formula	system	functional	remark	ΔE‡ (from the adsorbed state) [eV]	saddle-point energy relative to the separated reactants [eV]	reverse activation energy from the adsorbed products [eV]	energetic span δE, max(E_j − E_i) with state j after state i, desorption included [eV]
α-cristobalite SiO2(101) with 4.9 single silanols per nm²	reaction O-Cu(hfac)* + H2 → O-CuH* + Hhfac (co-reactant's ligand exchange; following O-H* + Cu(hfac)2 → O-Cu(hfac)* + Hhfac; the grafted Cu is bonded to one O of the surface), 1.63 nm² cell	r2SCAN+rVV10	this method missed its lab check on barriers	1.10	0.88	0.04	1.78